reaction Ru(CH2CHCHCH2)(PhEt)* → Ru(CH2CHCHCH)(PhEt)* + H* on Ru(0001) precovered with 7.5 CO per nm², 1.59 nm² cell, PhEt: ethylbenzene
functional: optB88-vdW//rev-vdW-DF2
remark: the same calculation in rev-vdW-DF2 missed its lab check on clean surfaces' barriers
energy of the transition state relative to the gas-phase reactant: -1.35 eV

gaseous MnCp(CO)(N2)⁺, sextet, cation of: carbonyl(cyclopentadienyl)(dinitrogen)manganese
functional: B2GP-PLYP-D3(BJ)//ωB97X-D3(BJ)
remark: a ground state's spin is unsure
electronic energy of the quartet relative to the sextet: 0.32 eV

C-type Y2O3, oxygen monovacancy complexed with an oxygen monovacancy, charge 0, atom: Y with 4 O at 2.26 to 2.29 Å, 2.3 Å from the defect
functional: r²SCAN
remark: leaves out electrons in basins with no nucleus
Bader charge of Y (ground state): 1.68 e
change in the Bader charge of Y (from the perfect crystal): -0.52 e

In-Ga-O in the amorphous phase (In:Ga at. ratio 3:1), In atom (bonded to 5 O; to 6 O without the defect; 2.58 Å from the defect) at an O vacancy holding one H (charge +1; as H on metal; the missing O was bonded to 3 In and 1 Ga; nearest metals In at 2.0 Å, In at 2.4 Å, Ga at 2.5 Å, In at 2.6 Å and In at 2.8 Å)
functional: r²SCAN
remark: not checked against measurements; a learned potential made the glass; includes a lasting rearrangement of the glass; without the cell's charged background, about 0.2 eV higher per unit of positive charge; with the core hole its sign may differ
initial-state In 1s binding-energy shift (relative to its element's mean in the defect-free film): -0.07 eV
initial-state In 1s binding-energy shift (relative to the same atom without the defect): 0.13 eV

amorphous oxide with a metal composition of In:Ga:Zn = 1:1:4, metal with a share of the trapped electrons at an O vacancy holding one H (charge -1; with two electrons trapped on metals)
functional: r2SCAN ΔSCF
remark: not checked against measurements; a learned potential made the glass; without the cell's charged background, about 0.2 eV higher per unit of positive charge; most sites may ionize in a larger cell; some sites include a lasting rearrangement of the glass; most sites are probably less stable than at charge +1
core-level In 3d binding-energy shift (relative to its element's mean in the defect-free film, mean over 15 sites where that is In): -0.51 eV
core-level In 3d binding-energy shift (relative to its element's mean in the defect-free film, lowest of 15 sites where that is In): -0.98 eV
core-level In 3d binding-energy shift (relative to its element's mean in the defect-free film, highest of 15 sites where that is In): -0.01 eV
core-level In 3d binding-energy shift (relative to its element's mean in the defect-free film, mean over the 5 sites where it's bonded to 3 O): -0.50 eV
core-level In 3d binding-energy shift (relative to its element's mean in the defect-free film, mean over the 7 sites where it's bonded to 4 O): -0.57 eV
core-level Zn 2p binding-energy shift (relative to its element's mean in the defect-free film, mean over 14 sites where that is Zn): 0.02 eV

AuAl2 (Fm-3m), Ca on Al's site
functional: RPBE on r2SCAN geometries
remark: not checked against measurements; may not be converged with the cell's size
solution energy (against bulk Ca and bulk Al): 0.71 eV

ferroelectric orthorhombic HfO2, indium dopant on a hafnium site, charge -2, spin 1/2, about C1 symmetry, nucleus: O with 3 Hf at 2.09 to 2.20 Å and 1 In at 2.41 Å, 2.41 Å from the atom with the most spin
functional: r2SCAN on HSE06 geometries
remark: this charge is never the stable one; the electron may be partly the host's own; in a test radical the isotropic part was over 25% off the all-electron value
isotropic ¹⁷O hyperfine coupling a: -39.2 MHz
axial ¹⁷O hyperfine coupling b (A∥ = a + 2b): -2.69 MHz

Mo((CH3)3CN)2Cl2 adsorbed on Mo(110) precovered with 5.7 CH3 per nm², 1.75 nm² cell
functional: r2SCAN+rVV10//rev-vdW-DF2
remark: the same calculation in rev-vdW-DF2 missed its lab check on clean surfaces; a ligand has nearly left the adsorbed molecule; an adsorbed state may be short-lived; it may split as it lands
change in adsorption energy from the clean surface (positive if weaker): 3.19 eV

cubic rocksalt (B1) AlN with indium and yttrium substituting 12.5% and 12.5% of the cations, respectively, fully relaxed Al36In6Y6N48 supercell, one special quasi-random structure
functional: r2SCAN+rVV10
remark: not checked against measurements
lattice constant a: 4.268 Å

H2* → 2 H* on Al/Rh-terminated RhAl(110) at 4.9 I nm⁻² precoverage, in-plane cell area 1.01 nm²
functional: harmonic transition-state theory on r2SCAN+rVV10//rev-vdW-DF2
remark: the same calculation in rev-vdW-DF2 missed its lab check on clean surfaces' barriers
log10 of the forward rate constant in s⁻¹ (200 °C): 13.0
log10 of the forward rate constant in s⁻¹ (300 °C): 13.1
log10 of the forward rate constant in s⁻¹ (400 °C): 13.1
log10 of the backward rate constant in s⁻¹ (300 °C, per site at unit coverages): 7.3
log10 of the reaction probability per collision from the gas (300 °C, if the layer doesn't block it): -0.2

polar orthorhombic (Pca21) Hf0.5Zr0.5O2 with Mg on 6.25% of the cation sites and compensating vacancies on 3.12% of the O sites, clamped to the polar phase's (001) plane at -2% biaxial strain, in its own lowest orientation, one quasi-random Hf15Zr15Mg2O62 cell
functional: r2SCAN+rVV10
remark: not checked against measurements
computed band gap (counting any defect levels): 4.24 eV

bare Rh(111) surface, C atom (in C4H10NSi; bonded to 2 H, N and C; one of 2 alike) of reacted SiH3(NEt2) (split into C4H10NSi (on Rh) and 3 × H (on Rh)), adsorbed at an areal density of 1.01/nm²
functional: RPBE ΔSCF on r2SCAN+rVV10 geometries
remark: its lab check passed, but had no case like this; other products may be lower; the hole is probably overscreened in this small cell
core-level C 1s binding energy (from the Fermi level, calibrated to one measured line): 285.67 eV

bilayer of HfSSe (S-Hf-Se from the bottom) on HfSSe (Se-Hf-S from the bottom) with its upper layer shifted 1/6 of the cell's long diagonal from AcB BcA stacking, sites lettered from the bottom, anions in capitals, AcB CaB is at 1/3
functional: r2SCAN+rVV10
remark: not checked against measurements
energy relative to AcB CaB stacking: 38.30 meV per unit cell
interlayer spacing between the facing atomic planes: 3.374 Å
electrostatic potential step (vacuum above minus below): -5.0 mV

α-Al2O3 with a hydroxylated (1-102) facet carrying terminal OH at 4.1 nm⁻² and bridged OH at 4.1 nm⁻², surface Al atom (bonded to 5 O, and to Cl of the adsorbate; 1.6 Å below the adsorbate-free surface's top heavy atom) beside reacted SiH2Cl2 (split into ClH2Si (on O) and Cl (on Al)), adsorbed at an areal density of 0.82/nm²
functional: r2SCAN+rVV10
remark: other products may be lower
shortest bond length Al-O: 1.78 Å
longest bond length Al-O: 2.02 Å
bond length Al-Cl (to the adsorbate): 2.35 Å

ZnInGaO4 (No. 160), scandium dopant on a gallium site, ordered host, 1×10²⁰ defects per cm³ in charge state 0
functional: r2SCAN + T-matrix and Boltzmann transport
remark: this method missed its lab check; the real, disordered material conducts heat much less well
lattice thermal conductivity at 300 K (along c): 17.0 W/(m K)

amorphous oxide with a metal composition of In:Ga:Zn = 10:1:1, In atom (bonded to 6 O; to 7 O without the defect; 2.38 Å from the defect) at an O vacancy (charge +2; the missing O was bonded to 2 In and 1 Ga; nearest metals Ga at 1.3 Å, In at 2.4 Å, In at 2.5 Å, Zn at 2.9 Å and In at 3.3 Å)
functional: HSE06 on r2SCAN geometries
remark: such values missed their lab check, which had only other elements; a learned potential made the glass; includes a lasting rearrangement of the glass
quadrupole coupling C_Q of ¹¹⁵In: 182 MHz

V_O near the a-ZrO2/a-Al2O3 interface, 0.1 Å deep in a-Al2O3, measured from interface 1
functional: TASK
remark: one site in one model; the same calculation in HSE06 missed its lab check
transition level above valence band of amorphous ZrO2 (-1/-2): 4.60 eV

bare Cu(110) surface, surface Cu atom (bonded to 7 Cu, and to Si of the adsorbate; level with the adsorbate-free surface's top heavy atom) beside the adsorbed product of the step SiH4 → SiH3* + H*, adsorbed at an areal density of 0.93/nm²
functional: r2SCAN+rVV10
remark: the product may have lower forms
shortest bond length Cu-Cu: 2.45 Å
longest bond length Cu-Cu: 2.55 Å
bond length Cu-Si (to the adsorbate): 2.67 Å

zinc-blende GaAs (No. 216), platinum at an interstitial site, spin state with total moment 1 μB for defect charge +1 and 0 μB for defect charge 0
functional: HISS + one-dimensional multiphonon theory with HSE06 coupling
remark: from an extrapolated curve; near or past the s-wave limit, so it only shows fast capture; such values missed their lab check badly, and real capture can be far faster
direct multiphonon capture cross-section at 300 K (hole capture at charge 0): 7.5e-14 cm²

B on a Si site at the Si-terminated CoSi2(111)/bcc Ta(110) coincidence interface, one impurity atom per 1.22 nm², near-coincidence match of 5:8 surface cells, in-plane rotation 24.7°, misfit accommodated by straining the tantalum 0.5% and -1.5%
functional: GGA-PBEsol
remark: not checked against measurements; an idealized interface, with no sites tried inside the Ta
segregation energy from a substitutional site in bulk CoSi2 (negative if bound) (most stable site): -1.34 eV

amorphous In2O3 (a-In2O3), O atom (neighbours In at 2.15 Å (which has 5 O), In at 2.16 Å (6 O), In at 2.16 Å (6 O), In at 2.33 Å (6 O); 2.38 Å from the defect) at interstitial H (charge -1; as H on metal; nearest metals In at 1.7 Å, In at 2.2 Å, In at 2.6 Å, In at 2.8 Å and In at 2.9 Å)
functional: r²SCAN
remark: such values missed their lab check; a learned potential made the glass; usually not the lowest form at this charge
quadrupole coupling C_Q of ¹⁷O: 2.41 MHz
field-gradient asymmetry η: 0.73

the aqueous cleavage of the Ge-O bond of Ge(OH)2F-OSiH3 (a cluster model of SiGe's oxide) by H3PO4, 3 further explicit waters, etchant at 1 mol/L, associative path
functional: ωB97M-V/C-PCM//B3LYP-D4
remark: this method missed its lab check
Gibbs energy of the first intermediate relative to the separated reactants (adduct, 25 °C): -21.3 kJ/mol

In-Zn-O in the amorphous phase (In:Zn at. ratio 5:1), O atom (bonded to 3 In; 3.65 Å from the defect) at an O vacancy holding one H (charge -1; as H on metal; the missing O was bonded to 3 In; nearest metals In at 1.7 Å, In at 2.0 Å, In at 2.3 Å, In at 2.9 Å and Zn at 3.4 Å)
functional: r²SCAN
remark: such values missed their lab check; a learned potential made the glass; the structure isn't a minimum in HSE06; it may ionize in a larger cell; metals trap two of the electrons, and in HSE06 such forms are almost never as stable as charge +1
quadrupole coupling C_Q of ¹⁷O: 3.64 MHz
field-gradient asymmetry η: 0.73

SiO2 on Si(110), O atom (bonded to 1 B at 1.35 Å and 1 Si at 1.60 Å with an angle of 151°; bonded to the added B; 4.2 Å into the amorphous SiO2 from the interface) at a Si dangling bond (backed by three O) with B in place of the Si (charge 0; 4.1 Å into the amorphous SiO2 from the interface) in a stack
functional: PBEsol ΔSCF on HSE06 geometries
remark: atoms' shifts narrowly missed their lab check; one small model of the interface
core-level O 1s binding-energy shift (relative to the same atom without the defect): 0.24 eV
initial-state part of the O 1s shift (relative to the same atom without the defect): 0.15 eV
final-state (screening) part of the O 1s shift (relative to the same atom without the defect): 0.09 eV